Calculated properties

interstitial C at the coincidence interface of Si-terminated CoSi2(111) with two sheets of graphene, one solute atom per 1.10 nm², matched at 3:7 surface cells, rotated by 10.9°, graphene strained by 0.1% and 0.1% by rev-vdW-DF2 (remark: not checked against measurements; an idealized interface, with no sites tried inside the graphene; it's nearly two separate defects in one place) -> segregation energy from its most stable form, which pushes one Co off its site into an interstice, in bulk CoSi2 (negative if bound) (most stable site) -0.91 eV
interstitial N in the coincidence interface between Ta-terminated WC-type TaN(0001) and Si-terminated CoSi2(111), 1 solute per 0.86 nm², 7:12 surface unit cell match, twist angle 10.9°, TaN strain -2.2% and -2.2% by RPBE (remark: not checked against measurements; an idealized interface, with no sites tried inside the TaN) -> segregation energy from its most stable form, which pushes one Co off its site into an interstice, in bulk CoSi2 (negative if bound) (most stable site) -2.15 eV